[PBE] Li-Bi compound LiBi (P4/mmm), (110) facet, 9.4 Å slab: work function Φ = 3.75 eV